| Formula | Symmetry | Case | Functional | Remark | Equilibrium activation energy of diffusion by Al vacancies, from its most stable site (Cu-rich) [eV] | Equilibrium activation energy of diffusion by Al vacancies, from its most stable site (Al-rich) [eV] |
|---|---|---|---|---|---|---|
| CuAl2 | I4/mcm | dissolved In, rich limits set by the pure elements or spontaneous vacancies, ignoring other compounds | PBEsol on r2SCAN geometries | the same calculation in r2SCAN missed its lab check | 1.75 | 2.01 |